Computed values

According to ωB97X-D3(BJ), gaseous Hf(iPr)(NMe2)3⁻ (doublet, anion of: tris(dimethylamido)(isopropyl)hafnium) (remark: the ion is at best metastable) has a zero-point energy of 9.059 eV.